{"formula": "reaction of Nb(CH₃)₃Cl₂ with HI to form Nb(CH₃)₂Cl₂I and CH₄ in the gas phase", "xc": "ωB97M-V//ωB97X-D3(BJ)", "remark": "this method missed its lab check on transition metals' reaction enthalpies", "enthalpy of reaction at 298 K [kJ mol⁻¹]": -133.5, "reaction Gibbs free energy (T = 100 °C, p = 1 bar) [kJ mol⁻¹]": -129.7, "reaction Gibbs free energy (T = 200 °C, p = 1 bar) [kJ mol⁻¹]": -128.9, "reaction Gibbs free energy (T = 300 °C, p = 1 bar) [kJ mol⁻¹]": -127.8, "reaction Gibbs free energy (T = 400 °C, p = 1 bar) [kJ mol⁻¹]": -126.6}
{"formula": "reaction of Hf(CH₃O)₃I with HI to form Hf(CH₃O)₂I₂ and CH₃OH in the gas phase", "xc": "CCSD(T)//ωB97X-D3(BJ)", "remark": "the same calculation in ωB97M-V missed its lab check on transition metals' reaction enthalpies", "enthalpy of reaction at 298 K [kJ mol⁻¹]": -9.5}
{"formula": "reaction of Hf(OH)F₃ with H₂O to form Hf(OH)₂F₂ and HF in the gas phase", "xc": "PBE0-D3(BJ)//ωB97X-D3(BJ)", "remark": "the same calculation in ωB97M-V missed its lab check on transition metals' reaction enthalpies", "enthalpy of reaction at 298 K [kJ mol⁻¹]": 45.6}
{"formula": "gas-phase insertion pathway from GeCl₄ + GeH₂ to GeH₂ClGeCl₃", "xc": "PBE0-D3(BJ)//ωB97X-D3(BJ)", "enthalpy of reaction at 298 K [kJ mol⁻¹]": -213.3}
{"formula": "ligand-exchange pathway from MoO₂Br₂ + GeH₄ to MoH(O)₂Br + GeH₃Br in the gas phase", "xc": "PBE0-D3(BJ)//ωB97X-D3(BJ)", "remark": "not checked against measurements", "enthalpy of reaction at 298 K [kJ mol⁻¹]": 62.5}
{"formula": "ligand-exchange pathway from WHCl₅ + AlH₃ to WH₂Cl₄ + AlH₂Cl in the gas phase", "xc": "PW6B95-D3(BJ)//ωB97X-D3(BJ)", "remark": "not checked against measurements", "enthalpy of reaction at 298 K [kJ mol⁻¹]": -125.3}
{"formula": "ligand-exchange pathway from GeH₃CH₃ + Al(CH₃)₃ to GeH₂(CH₃)₂ + AlH(CH₃)₂ in the gas phase", "xc": "PBE0-D3(BJ)//ωB97X-D3(BJ)", "remark": "not checked against measurements", "enthalpy of reaction at 298 K [kJ mol⁻¹]": 14.6}
{"formula": "ligand-exchange pathway from SiH₃N(CH₃)₂ + BBr₃ to SiH₂BrN(CH₃)₂ + BHBr₂ in the gas phase", "xc": "PBE0-D3(BJ)//ωB97X-D3(BJ)", "remark": "not checked against measurements", "enthalpy of reaction at 298 K [kJ mol⁻¹]": -47.1}
{"formula": "the gas-phase protolysis CuI + HN(CH3)2 → Cu(N(CH3)2) + HI", "xc": "CCSD(T)//ωB97X-D3(BJ)", "remark": "the same calculation in ωB97M-V missed its lab check on transition metals' reaction enthalpies", "enthalpy of reaction at 298 K [kJ mol⁻¹]": 181.0}
{"formula": "reaction of SiH₂I₂ with HBr to form SiHBrI₂ and H₂ in the gas phase", "xc": "r2SCAN-D4//ωB97X-D3(BJ)", "enthalpy of reaction at 298 K [kJ mol⁻¹]": -76.7}
{"formula": "reaction of SiF₃OCH₃ with CH₃OH to form SiF₂(OCH₃)₂ and HF in the gas phase", "xc": "r2SCAN-D4//ωB97X-D3(BJ)", "enthalpy of reaction at 298 K [kJ mol⁻¹]": 33.4}
{"formula": "gas-phase abstraction Ni(EtCp)2 + OH → Ni(cyclo[C(CH2CH2)CHCHCHCH])(EtCp) + H2O", "xc": "PBE0-D3(BJ)//ωB97X-D3(BJ)", "remark": "the same calculation in ωB97M-V missed its lab check on transition metals' reaction enthalpies", "enthalpy of reaction at 298 K [kJ mol⁻¹]": -72.0}